DFT results

formula & space group & method & result \\
\hline
Sr2Sn & Pnma & GW (G0W0@r²SCAN) & calculated band gap 0.75 eV \\
orthorhombic MnRh$_6$Zn$_5$ & Cmmm & r2SCAN meta-GGA & resistivity times mean free path along worst axis 18.4 ×10⁻¹⁶ Ω m² \\
CsRbTiS3 & C2/m & r²SCAN+rVV10 & elastic constant (C44) 5.2 GPa; elastic constant (C55) 13.1 GPa; elastic constant (C66) 3.9 GPa; elastic constant (C15) 6.2 GPa; elastic constant (C25) -0.1 GPa; elastic constant (C35) -1.5 GPa \\
cubic Rb$_2$NaMoCl$_6$ & Fm$\bar{3}$m & r²SCAN+U+rVV10 & calculated band gap 3.53 eV \\